With DFT-HSE06, we obtain for Ca on Al's site in alpha-Al2O3 (R-3c) (charge +1, spin 1, about C1 symmetry, nucleus: Ca with 6 O at 2.08 to 2.29 Å, part of the defect, 4.08 Å from the atom with the most spin) a quadrupole coupling constant e²qQ/h of ⁴³Ca of 4.39 MHz, an asymmetry parameter of the electric-field-gradient (EFG) tensor of 0.50, a Voronoi atomic spin population ρ of 0.028 electrons, an integrated s spin density inside the atomic PAW sphere of 0.007 electrons, a l = 1 component of the spin population in the atom's PAW sphere of 0.011 electrons and an integrated d spin density inside the atomic PAW sphere of 0.014 electrons.